{"compound": "TiWRu2Si4 (titanium tungsten ruthenium silicide)", "space_group": "P2/m", "method": "mBEEF", "density of electronic states g(E) within roughly 0.2 eV on either side of the Fermi level [states/eV per atom]": 0.503}
{"compound": "Cs6RbKCu4P4", "space_group": "Cm", "method": "DFT-HSE06", "conduction-band effective mass [m_e]": 0.39}
{"compound": "Al2Ge2O7", "space_group": "P43212", "method": "MACE-MPA-0 (machine-learned potential)", "ΔEf [eV per atom]": -2.27}
{"compound": "Cd3ZnS2Se2", "space_group": "P3m1", "method": "DFT-r2SCAN", "atomic volume [Å³/atom]": 25.6}
{"compound": "Ta-Ir compound Ta2Ir", "space_group": "I4/mmm", "system": "ε_[001] = -1%, uniaxial", "method": "DFT (LDA)", "density of electronic states g(E) within roughly 0.2 eV on either side of the Fermi level [states/eV per atom]": 1.003, "Fermi-surface average of vF [10⁵ m/s]": 3.471}
{"compound": "ZrNiZnSi2 (zirconium nickel zinc silicide)", "space_group": "I-4m2", "method": "DFT-HSE06", "calculated band-gap energy [eV]": 0.00}
{"compound": "Mo-Cu compound MoCu", "space_group": "Pm-3m", "method": "DFT-r2SCAN", "ΔEf [eV per atom]": 0.53}
{"compound": "Nb-Au compound NbAu", "space_group": "P4/mmm", "method": "RPA@r2SCAN", "ΔEf [eV per atom]": -0.10}